First-principles data

At the DFT-PBEsol level, ZrMo₂O₈ (#31) (uniaxially strained by +2% along [010], zero transverse strain) (remark: without LO-TO splitting) shows a highest-frequency Γ mode without LO–TO splitting of 997 cm-1.

According to SG4, Cu₂NbAs₂ (#164) has a wavenumber of the lowest-lying optical phonon at the Brillouin zone centre (negative if imaginary) of 99.65 cm-1.